DFT results

RPBE run on Pt7Cu [Fm-3m] (remark: not checked against measurements) finished: λ = 0.430, transport lambda from the Eliashberg transport spectral function, 2∫α²_trF(ω)/ω dω = 0.438, ω_log = 10.8 meV
r2SCAN+rVV10 run on W (110), bare, reaction Hf(NMe2)4 → Hf(NMe2)3* + NMe2* (Hf(NMe2)4 = tetrakis(dimethylamido)hafnium) at a full inhibitor layer of butanethiol (bound by BuSH → C4H9* + S* + ½ H2; 2.7 per nm²), 1.48 nm² cell (remark: the inhibitors move aside, over an unknown barrier) finished: Bader net atomic charge of the reacting W at the saddle point = 0.46 e, Bader net atomic charge of the reacting Hf at the saddle point = 2.35 e, Bader net atomic charge of the reacting N at the saddle point = -1.21 e
HSE06 (partly with r2SCAN force constants) + T-matrix and Boltzmann transport run on wurtzite BeO, point defect C_Be, charge -4, C relaxed off the site, like an interstitial beside a vacancy, no free-carrier scattering, 1e20 defects/cm³, averaged over directions (remark: the same calculation in r2SCAN missed its lab check on dopants that give free carriers; the defect's scattering is probably a little low) finished: lattice thermal conductivity at 300 K with defect scattering from force-constant changes only = 96.0 W m-1 K-1
LAK on r2SCAN geometries run on a-In–Ga–Zn–O with cation ratio In:Ga:Zn = 2:1:1, O atom (bonded to 1 Ga and 3 Zn; 3.51 Å from the defect) at an O vacancy holding one H (charge +1; as H on metal; the missing O was bonded to 1 In, 1 Ga and 1 Zn; nearest metals Zn at 1.7 Å, In at 2.1 Å, Ga at 2.5 Å, Ga at 3.0 Å and Zn at 3.6 Å) (remark: such values missed their lab check; a learned potential made the glass; includes a lasting rearrangement of the glass) finished: ¹⁷O quadrupolar coupling constant C_Q = 2.90 MHz
B3LYP-D4/C-PCM with 12 explicit outer waters run on aqueous-phase [Ti(C6H11NO4)(OH)2], octahedral, singlet, ligand bound by 1 alcohol O, 1 alcohol OH, 1 amine N and 1 carboxyl O, protonated at coordinated alcohol O; ligand, in any protonation state: bicinate finished: mean bond length from Ti to the ligand's alcohol O = 1.853 Å, average Ti–O bond distance for coordinated carboxy groups = 2.006 Å, mean bond length from Ti to the ligand's alcohol OH = 2.183 Å, ⟨r(Ti–N_amine)⟩ = 2.305 Å, average Ti–O distance to the hydroxo ligands = 1.853 Å, number of H-bonds donated by the solute to the outer waters = 3
r2SCAN with semicore states run on amorphous In-Ga-Zn oxide (In:Ga:Zn = 1:3:2), O atom (bonded to 1 In, 1 Ga and 1 Zn at 1.88 to 2.10 Å), defect-free, quenched sample 2 (remark: such values missed their lab check; a learned potential made the glass) finished: ¹⁷O quadrupolar coupling constant C_Q = 5.21 MHz
LAK on r2SCAN geometries run on non-crystalline InGaZnO4 formed by cooling at 270 kelvin per picosecond, O atom (neighbours Ga at 1.84 Å (which has 3 O), Ga at 1.89 Å (4 O), In at 2.19 Å (5 O); 2.79 Å from the defect) at an O vacancy (charge +1; the missing O was bonded to 1 In, 1 Ga and 2 Zn; nearest metals Ga at 1.8 Å, In at 2.1 Å, Zn at 2.3 Å, Zn at 2.5 Å and In at 3.6 Å) (remark: not checked against measurements; a learned potential made the glass; this form is never the stable one in HSE06) finished: isotropic ¹⁷O hyperfine constant a_iso = -64.3 MHz, principal value of A(¹⁷O) with the smallest magnitude = -55.3 MHz, intermediate-magnitude ¹⁷O A-tensor principal component = -55.7 MHz, largest-magnitude principal component of the oxygen-17 hyperfine interaction = -81.9 MHz
DFT-r2SCAN run on P at the fcc Ir Σ9 (221)[1-10] symmetric tilt GB, one solute atom per 0.89 nm² (remark: this method missed its lab check) finished: segregation energy at the preferred site with respect to the substitutional position in bulk Ir (negative = exothermic) = -2.12 eV
ωB97M-V//ωB97X-D3(BJ) run on gas-phase dissociation HfCl3(NHtBu)⁺ → HfCl2(NHtBu) + Cl⁺ (remark: not checked against measurements) finished: ΔE_diss(0 K) = 9.55 eV
DFT-r2SCAN run on a-In–Ga–Zn–O with cation ratio In:Ga:Zn = 1:1:2, Zn atom (bonded to 4 O; 2.88 Å from the defect) at interstitial H (charge -1; as a hydroxyl; nearest metals Zn at 2.5 Å, Zn at 2.5 Å, Zn at 2.6 Å, Ga at 2.7 Å and In at 2.8 Å) (remark: not checked against measurements; a learned potential made the glass; metals trap two of the electrons, and in HSE06 such forms are almost never as stable as charge +1; includes a lasting rearrangement of the glass; without the cell's charged background, about 0.2 eV higher per unit of positive charge; with the core hole its sign may differ) finished: initial-state Zn 1s core-level shift (CLS) from the mean Zn binding energy in the defect-free film = 0.18 eV, initial-state ΔBE(Zn 1s) vs. the same atom without the defect = -0.11 eV
HSE06 on r2SCAN+rVV10 geometries run on Zr-doped layered hexagonal Al0.75Sc0.25N with charge-compensating cation vacancies (Zr on 12.5%, vacancies on 4.17% of cation sites), layers held flat, stress-free, one quasi-random Al28Sc12Zr6N48 cell (remark: not checked against measurements) finished: total energy difference with respect to the wurtzite phase = 66.2 meV per formula unit
DFT-r2SCAN run on amorphous In-Ga-Zn oxide (In:Ga:Zn = 3:1:1), O atom (bonded to 1 In and 2 Zn; 3.20 Å from the defect) at interstitial H (charge +1; as a hydroxyl; nearest metals In at 2.6 Å, In at 2.7 Å, In at 2.8 Å, Ga at 2.8 Å and In at 3.0 Å) (remark: such values missed their lab check; a learned potential made the glass; the sign means little, as η is near 1) finished: ¹⁷O quadrupolar coupling constant C_Q = 4.42 MHz, asymmetry parameter of the nuclear quadrupole interaction = 0.97
RPBE run on non-defect Hf-O bond near the interface of a-InGa3Zn2O8 covered by a-HfO2, 3.0 Å into the amorphous HfO2 from interface 1, total charge 0, reaction: among the atoms of Hf-O + HF, a step that breaks O-Hf, O-H, O-Hf, O-Hf, Hf-O, Hf-O and Hf-F and forms Zn-O, O-Hf, O-Hf, O-Hf, O-Hf, O-Hf, O-H, Hf-F, Hf-O, Hf-F and Hf-O (remark: one path at one site in one model; a more direct path may be much lower; may include a change elsewhere in the stack; more than one step, with one saddle converged; not checked against measurements) finished: apparent activation energy relative to the separated neutral site and gas-phase HF = 1.42 eV
DFT-PBEsol run on hcp Ru [P6_3/mmc], point defect Cr_Ru (remark: this method missed its lab check) finished: ΔE^f (hydrostatic, ΔV/V0 = -1.5%) = -61 meV, ΔE^f (hydrostatic, ΔV/V0 = +1.5%) = 56 meV, formation energy shift under -2% in-plane biaxial strain on (001) = -130 meV, formation energy shift under +2% in-plane biaxial strain on (001) = 92 meV, formation energy change ΔE_form (uniaxial stress ∥ [100], -1% strain) = -23 meV, formation energy change ΔE_form (uniaxial stress ∥ [100], +1% strain) = 19 meV
B2GP-PLYP-D3(BJ)//ωB97X-D3(BJ) run on dissociative ionization of gaseous P(CF3) by electron impact yielding P⁺ + CF3 + 2 e⁻ (remark: not checked against measurements) finished: thermochemical onset at 0 K = 12.88 eV
RPBE//r2SCAN+rVV10 run on Mo(110) + 7.2 Cl/nm² (adsorbed on the bare surface), reaction Cl(g) → Cl(surface), 0.84 nm² cell (remark: r2SCAN+rVV10 missed its lab check) finished: mean differential reaction energy over the range from zero to this coverage = -3.67 eV
DFT-r2SCAN run on diffusion of Zn along the Σ9 (221)[1-10] symmetric tilt grain boundary of fcc Cu (remark: this method missed its lab check) finished: energy of the segregated solute minus that at its most stable site in bulk Cu = -0.05 eV
DFT-PBEsol run on polar orthorhombic (Pca21) ZrO2 with Al on 12.5% of the cation sites, Ti on 6.25% of the cation sites and compensating vacancies on 3.12% of the O sites, stress-free, one quasi-random Zr26Al4Ti2O62 cell (remark: not checked against measurements) finished: computed band gap (counting any defect levels) = 2.83 eV
LAK with a full core hole on r2SCAN geometries run on amorphous In2O3, O atom (of a hydroxyl; neighbours In at 2.18 Å (which has 6 O), In at 2.23 Å (5 O), In at 2.36 Å (6 O); H at 0.984 Å; 0.98 Å from the defect) at interstitial H (charge +1; as a hydroxyl; nearest metals In at 2.5 Å, In at 2.6 Å, In at 2.9 Å, In at 3.1 Å and In at 3.3 Å), 1 eV broadening, energy scale calibrated to ZnO's measured peak (remark: such values missed their lab check; a learned potential made the glass; the structure isn't a minimum in HSE06) finished: oxygen K-edge photoabsorption onset (defined by σ reaching 0.25 Mb) = 533.58 eV, center of gravity of the O K-edge absorption from 528 to 548 eV = 538.88 eV, O K-edge XANES peak energy (peak 1 of 2) = 535.7 eV, O K-edge XAS peak position (peak 2 of 2) = 538.0 eV
B2GP-PLYP-D3(BJ)//ωB97X-D3(BJ) run on gas-phase ion-pair formation e⁻ + ZnCl(NMe2) → ZnCl⁻ + NMe2⁺ + e⁻ (remark: not checked against measurements; a ground state's spin is unsure; the ion is taken intact, though it has a lower isomer) finished: thermochemical onset at 0 K = 9.56 eV
transition-state theory on optB88-vdW//r2SCAN+rVV10 run on methylated a-SiO2 representing SiOCH, with surface densities of 2.8 nm⁻² for Si-CH3 and 1.4 nm⁻² for OH, tricarbonyl(2,3-dimethylbutadiene)ruthenium adsorbed on a full inhibitor layer of acetic acid (bound by AcOH + OH* → C2H3O2* + H2O; 0.7 per nm²), 1.45 nm² cell, gas at 10 Pa (remark: not checked against measurements; one patch of a glass that a learned potential made; the slab may have a lower form; with estimated vibrations) finished: log10 of the equilibrium fractional coverage by the intact molecule at 250 °C, ignoring reactions = -7.3
DFT-r2SCAN run on vacant O site near the boundary between non-crystalline HfO2 and non-crystalline InGaZnO4, 5.1 Å into the amorphous InGaZnO4 from interface 1, at a site bonded to 2 Ga + 1 In + 1 Zn, Fermi level at the VBM of amorphous InGaZnO4, against O2 molecules (remark: one site in one model; the defect moves or rebonds away from this site; not converged with the cell's size; a lower structure may be missing; not checked against measurements) finished: defect formation energy in charge state +2 = -0.51 eV
r2SCAN+rVV10 run on initially bare anatase TiO2(101), after adsorbing 7.8 HF per nm², 1.16 nm² cell (remark: a rebuilt layer, which a real surface needn't reach) finished: mean Bader charge of added H bonded to 1 O = 0.66 e, average H–O bond length of added H bonded to 1 O = 1.001 Å
r2SCAN+rVV10 run on TiN(111), with a full layer of NH in the places of the next N, band of the bend of NH bonded to three Ti (the highest in wavenumber of 3 such; 3 modes per cell), 0.9 nm² cell (remark: such values missed their lab check in r2SCAN+rVV10; an idealized termination) finished: intensity-weighted mean harmonic frequency = 692 1/cm, harmonic frequency with H replaced by D = 584 1/cm
r2SCAN+rVV10 run on In-substituted polar orthorhombic HfO2 with In on 6.25% of cation sites and 1.56% of the O sites vacant to compensate it, (111) film at -2% biaxial strain, one quasi-random Hf30In2O63 cell (remark: not checked against measurements) finished: unit-cell dimension a = 5.193 Å, lattice constant b = 4.993 Å, cell parameter c = 5.031 Å
RPBE//r2SCAN+rVV10 run on otherwise hydrogen-terminated Ge(110) surface, reaction SiCl4(g) → SiCl3* + Cl* (dissociative adsorption) at two bonded surface atoms (bare Ge and bare Ge), 1.36 nm² cell (remark: not checked against measurements) finished: E_ads before reaction (negative = bound) = 0.24 eV, ΔE_rxn from the separated reactants to the product = -0.26 eV
PBEsol ΔSCF on r2SCAN+rVV10 geometries run on HfO2(-111) (monoclinic, hydroxylated, 2.3 terminal OH nm⁻² + 2.3 bridging OH nm⁻²), Hf atom (in C6H18HfN3; bonded to 3 N, and to 2 O of the surface) of reacted Hf(NMe2)4 (split into C6H18HfN3 (on Hf and O) and C2H7N (with H from the slab, with no bond to the surface)), coverage 0.76 per nm² (remark: its lab check passed, but had no case like this; other products may be lower; less sure for a transition metal in a compound) finished: Hf 4f7/2 binding energy shift relative to the substrate peak = -0.70 eV
DFT-r2SCAN run on YPtGe [Pnma], r2SCAN structure, axes b < a < c finished: G/A (ballistic) across (001) = 0.343 ×10¹⁵ S/m², G/A (ballistic) across (100) = 0.387 ×10¹⁵ S/m², G/A (ballistic) across (010) = 0.544 ×10¹⁵ S/m², G/A (ballistic) across (110) = 0.501 ×10¹⁵ S/m², G/A (ballistic) across (101) = 0.370 ×10¹⁵ S/m², G/A (ballistic) across (011) = 0.508 ×10¹⁵ S/m²
RPBE ΔSCF on r2SCAN+rVV10 geometries run on clean C54-TiSi2(001), Cl atom (bonded to Si, and to Ti of the surface; one of 2 alike) of intact adsorbed SiCl4, coverage 0.64 per nm² (remark: not checked against measurements; the thin slab distorts; the surface is metastable, as it has a lower form; at best metastable, as a reacted form is lower) finished: ΔEB(Cl 2p3/2) relative to Si-bonded Cl in SiCl4 gas with the surface's pre-adsorption work function added = -2.08 eV
optB88-vdW//rev-vdW-DF2 run on NH2N adsorbate on an ε-TaN(10-11) slab with N termination (remark: the same calculation in rev-vdW-DF2 missed its lab check) finished: formation energy w.r.t. NH3(g) + H2(g) = -0.59 eV
DFT-r2SCAN run on Ti on Hf's site in a stack of monoclinic HfO2(001) between Ti3AlC(001) electrodes, 3.0 Å from the electrode's outer plane at interface 1, at a site bonded to 6 O, 7.5×10¹³ per cm² (remark: one site in one model) finished: number of electrons the electrode gains from the defect, from Bader analysis = -0.21, nearest-neighbour distance of the Ti atom (Ti–O) = 1.93 Å, Bader charge on Ti = 1.96 e
r2SCAN-D4//ωB97X-D3(BJ) run on gas-phase ion-pair formation e⁻ + SeEtF → SeF⁻ + C2H5⁺ + e⁻ (remark: not checked against measurements) finished: thermochemical onset at 0 K = 8.63 eV